First-principles data

[transition-state theory on rev-vdW-DF2//r2SCAN+rVV10] pristine Mo(110), bis(tert-butylimido)bis(dimethylamido)molybdenum adsorbed on a full inhibitor layer of ethanol (bound by EtOH → C2H5O* + ½ H2; 5.9 per nm²), surface cell area 1.54 nm², p = 10 Pa (remark: not checked against measurements; with estimated vibrations): log10 of the fractional coverage of physisorbed or chemisorbed intact molecules in equilibrium with the gas at 250 °C, not counting reactions = -10.4
[ωB97X-D3(BJ)] gaseous Ir(acac)3⁺, doublet, cation of: tris(acetylacetonato)iridium: Hirshfeld atomic charge of Ir = 0.55 e, least positive Hirshfeld charge on one acetylacetonato ligand = 0.13 e, most positive Hirshfeld charge on one acetylacetonato ligand = 0.16 e, Hirshfeld N_α − N_β for the Ir atom = 0.61, lowest Hirshfeld spin population on one acetylacetonato ligand = 0.09, highest Hirshfeld spin population on one acetylacetonato ligand = 0.15
[r2SCAN meta-GGA] interstitial H near the interfaces of the Si(110)/SiO2/HfO2 stack, 2.3 Å into the amorphous HfO2 from interface 3, the second interface of SiO2 with HfO2, bonded to 1 O at charge +1, bonded to 3 Hf at charge -1 (remark: one site in one model; one charge is only metastable; its depth differs with its charge; the same calculation in HSE06 missed its lab check): +1/0 trap level above the silicon valence band edge = 2.53 eV, +1/-1 trap level above the silicon valence band edge = 0.92 eV
[r2SCAN meta-GGA] D513 Cu2Al3(11-20) with one adsorbed N atom per cell, surface cell area 142 Å²: average Al-N bonding distance, added atoms to substrate atoms = 1.89 angstrom, average Cu-N bonding distance, added atoms to substrate atoms = 1.96 angstrom
[r2SCAN on HSE06 geometries] disilicon dinitride oxide (Si2N2O) in Cmc2_1, pair made of a vacancy on the N sublattice and an interstitial H atom, charge +1, spin 1/2, about C1 symmetry, nucleus: H with 1 Si at 1.55 Å, part of the defect, 2.35 Å from the atom with the most spin (remark: this charge is never the stable one): ¹H isotropic hyperfine coupling constant = 102 MHz, ¹H anisotropic hyperfine constant b (A∥ = a + 2b) = 21.7 MHz, ∫(ρ↑ − ρ↓) dV over the atom's Voronoi cell = 0.203 electrons
[r2SCAN+rVV10] Sn_4 cluster on monolayer WSe2, unreacted with the surface (remark: this method missed its lab check; the flat form isn't level): energy of the heaped or upright form less the flat-lying form = 0.75 eV
[r2SCAN+rVV10//rev-vdW-DF2] TiCp adsorbed on Si-terminated C49-TiSi2(021) (axes a < c < b) (remark: the same calculation in rev-vdW-DF2 missed its lab check): formation energy w.r.t. Ti(s) + CH4(g) + H2(g) = 3.34 eV
[r2SCAN on r2SCAN+rVV10 geometries] bare α-Al2O3(0001), surface O atom (bonded to 2 Al, and to Si of the adsorbate; 0.2 Å above the adsorbate-free surface's top heavy atom; one of 3 alike) beside reacted SiH2I2 (split into SiH (on O), H (on Al) and 2 × I (on Al)), coverage 0.73 per nm² (remark: other products may be lower): ground-state partial charge on O from Bader analysis = -1.67 e, Bader atomic charge q(O) in the core-hole final state, hole charge counted = -0.96 e, spread of the O 1s initial-state shifts across like atoms (highest minus lowest) = 0.19 eV
[RPBE on rescaled rev-vdW-DF2 geometries] single S-for-Ru substitution 4.3 Å under the terminating Al plane of RuAl(100) (remark: the same calculation in rev-vdW-DF2 missed its lab check on pure metals): substitutional formation energy E_f (μ_S from gaseous H2S minus H2, μ_Ru from bulk solid Ru) = 1.96 eV
[ωB97M(2)//PBE0-D3(BJ)] the gas-phase reaction Zr(SiH3)4 → Zr(SiH3)3 + SiH3 (remark: not checked against measurements): DH_298 (bond dissociation enthalpy) = 224.5 kJ/mol
[HSE06-D3//r2SCAN+rVV10] trimethyl(pyrrolidino)silane adsorbed on Si(100)-(2×1), with one H on each dimer atom, 0.85 intact molecules per nm² (remark: not checked against measurements): adsorption energy, negative when adsorption is favourable = -0.64 eV
[harmonic transition-state theory on r2SCAN+rVV10//rev-vdW-DF2] the reaction CH2CHC* → CHCHC* + H* on Si-terminated HfSi(210) (axes b < c < a) (remark: the same calculation in rev-vdW-DF2 missed its lab check on barriers): lg(k_fwd/s⁻¹) at 200 °C = 2.6, lg(k_fwd/s⁻¹) at 300 °C = 4.4, lg(k_fwd/s⁻¹) at 400 °C = 5.6, log10 of the site-normalized backward rate constant in s⁻¹ at unit coverages, 300 °C = 5.1